DFT results

compound & symmetry & case & method & remark & formation energy E_f [eV] \\
\hline
rock-salt LaSe & Fm-3m & neutral La interstitial, 32-atom cell, Se-rich & vdW-DF2 & doubtful: it includes the strain energy of another functional's geometry & 11.4 \\
Zr2Al & No. 140 & neutral carbon interstitial (C_i), biaxially strained by -0.8% in the (001) plane, supercell of 24 atoms, zirconium-rich & PBE & doubtful: it includes the strain energy of another functional's geometry & -0.3 \\
WMoO6 & P4mm & neutral O vacancy (next to 1 Mo), under -1.6% of biaxial strain in the (001) plane, 32-atom cell, from the pure elements & PBEsol & - & 2.9 \\
RuAl & No. 166 & neutral missing ruthenium atom (v_Ru), biaxially strained by -1.5% in the (111) plane, supercell of 32 atoms, ruthenium-rich & PBE & doubtful: it includes the strain energy of another functional's geometry & 1.4 \\